First-principles data

A (101)-oriented slab of IrAuSn$_{4}$ (about 11 Å thick ({111} on the underlying cubic axes), with Ge for the outermost Sn) was studied in DFT-HSE06, where its density of states within about 0.2 eV of the Fermi level equals 0.323 states/eV per atom.
ZrV$_{3}$C$_{4}$ (R$\bar{3}$m) was studied in vdW-DF3-opt1, where its density of states within about 0.2 eV of the Fermi level equals 0.499 states/eV per atom.
Within r²SCAN+rVV10, a (001)-oriented Sr$_{2}$Bi$_{3}$ surface (Pnna) (6.6 Å film) is found to have a density of states within about 0.2 eV of the Fermi level of 0.586 states/eV per atom.
a (10$\bar{1}$0)-oriented CaC$_{6}$ surface (R$\bar{3}$m) (5.0 Å film) was studied in DFT-HSE06 (remark: doubtful), where its density of states within about 0.2 eV of the Fermi level equals 0.219 states/eV per atom.
A (001)-oriented slab of TiIn (about 10 Å thick ({10-10} on the underlying hexagonal axes), with Au for the outermost In) was studied in DFT-HSE06 (remark: doubtful: the run may have ended in a false, metastable or unconverged electronic or spin state), where its density of states within about 0.2 eV of the Fermi level equals 0.336 states/eV per atom, its spin polarisation near the Fermi level equals -17.06 % and its largest spin moment on one atom equals 1.721 μB.
The (101) surface of La3V2N6 (I4/mmm) (11.4 Å film) was studied in HSEsol, where its density of states within about 0.2 eV of the Fermi level equals 0.152 states/eV per atom.
Within N12, a (110)-oriented Ta$_{3}$Mo$_{2}$ surface (I4/mmm) (6.8 Å film) is found to have a density of states within about 0.2 eV of the Fermi level of 0.966 states/eV per atom.
Within DFT-r2SCAN, LuCuIn (P-62m) (remark: doubtful) is found to have a density of states within about 0.2 eV of the Fermi level of 0.366 states/eV per atom.
Sc$_{3}$IrGa$_{5}$ (P$\bar{6}$2m) was studied in HISS (remark: doubtful), where its density of states within about 0.2 eV of the Fermi level equals 0.246 states/eV per atom.
a (110)-oriented TaPt surface (P4/mmm) (9.9 Å film) was studied in BEEF-vdW, where its density of states within about 0.2 eV of the Fermi level equals 0.823 states/eV per atom.
a (110)-oriented Sc$_{3}$RhNi$_{2}$ surface (P4/mmm) (4.4 Å film) was studied in DFT-PBEsol (remark: doubtful), where its density of states within about 0.2 eV of the Fermi level equals 0.714 states/eV per atom.
Within HSE12, a (010)-oriented Mg$_{2}$Zn$_{3}$Al$_{2}$ surface (C2/m) (10.2 Å film) is found to have a density of states within about 0.2 eV of the Fermi level of 0.352 states/eV per atom.
a (010)-oriented Zr$_{2}$Co$_{2}$Al surface (Immm) (13.0 Å film) was studied in DFT-HSE06, where its density of states within about 0.2 eV of the Fermi level equals 0.480 states/eV per atom.
a (100)-oriented YFe$_{4}$Si$_{2}$ surface (P4$_{2}$/mnm) (7.0 Å film) was studied in DFT-HSE06, where its density of states within about 0.2 eV of the Fermi level equals 0.434 states/eV per atom, its spin polarisation near the Fermi level equals 8.18 % and its largest spin moment on one atom equals 2.970 μB.
Within DFT-PBEsol, Ti$_{6}$GeSi$_{2}$ (P$\bar{6}$2m) is found to have a density of states within about 0.2 eV of the Fermi level of 0.606 states/eV per atom.
a (001)-oriented Ir$_{2}$Rh surface (I4$_{1}$/amd) (22.9 Å film) was studied in optB86b-vdW, where its density of states within about 0.2 eV of the Fermi level equals 1.134 states/eV per atom.
Within DFT-PBEsol, the (11-20) surface of IrRh2Pt (R-3m) (12.2 Å film) is found to have a density of states within about 0.2 eV of the Fermi level of 1.463 states/eV per atom.
Within AM05, the (110) surface of HfZr2Zn3 (P4/mmm) (7.0 Å film) is found to have a density of states within about 0.2 eV of the Fermi level of 1.169 states/eV per atom.
a (001)-oriented Rb$_{2}$VSe$_{5}$ surface (C2) (14.8 Å film) was studied in DFT-PBEsol (remark: not the ground state), where its density of states within about 0.2 eV of the Fermi level equals 0.286 states/eV per atom and its largest spin moment on one atom equals 0.000 μB.
The (10-10) surface of Sc4RhCu2Ga (R-3m) (6.6 Å film) was studied in r²SCAN+D3(BJ), where its density of states within about 0.2 eV of the Fermi level equals 0.623 states/eV per atom.
Ti$_{4}$FeRh (P4/mmm) was studied in BEEF-vdW, where its density of states within about 0.2 eV of the Fermi level equals 0.835 states/eV per atom.
Within DFT (LDA), the (10-10) surface of Ir7Rh2 (P-31m) (8.1 Å film) (remark: doubtful) is found to have a density of states within about 0.2 eV of the Fermi level of 1.258 states/eV per atom.
a (100)-oriented PtPd$_{6}$Au$_{2}$ surface (C2/m) (8.3 Å film) was studied in SCAN+rVV10, where its density of states within about 0.2 eV of the Fermi level equals 1.577 states/eV per atom.
Within r²SCAN+rVV10, a (001)-oriented LaCo$_{4}$B$_{4}$ surface (P4$_{2}$/n) (5.6 Å film) is found to have a density of states within about 0.2 eV of the Fermi level of 0.724 states/eV per atom.